Simulation summary

| Formula | Symmetry | Case | Theory | Remark | Highest zone-center phonon frequency [cm-1] |
|---|---|---|---|---|---|
| Ti2CoCuAl4 | R-3m | - | SevenNet-l3i5 (machine-learned potential) | without LO-TO splitting | 369 |
| Ti10Si6C | P-31m | - | PET-OMat-S (machine-learned potential) | without LO-TO splitting | 550 |
| Rb2Ag2HfS4 | C222 | - | MACE-MPA-0 (machine-learned potential) | without LO-TO splitting | 357 |
| NiAgCu₄Co₂ | Pmm2, No. 25 | - | MACE-MPA-0 (machine-learned potential) | without LO-TO splitting | 240 |
| InAuS₂ | P4₂/m, No. 84 | - | GGA-PBEsol | doubtful: it relaxed to a cell whose proportions differ from the given one's by over 8%; without LO-TO splitting | 340 |
| ReUB₃ | P6₃/mmc, No. 194 | (0001) biaxial strain, ε = +3.6% | r²SCAN | without LO-TO splitting | 857 |
| In₃AuSr₄ | Pmm2, No. 25 | - | GGA-PBEsol | doubtful: it relaxed to a cell whose proportions differ from the given one's by over 8%; without LO-TO splitting | 143 |
| NiHgC₄N₄S₄ | I4̄, No. 82 | - | MACE-MPA-0 (machine-learned potential) | without LO-TO splitting | 2152 |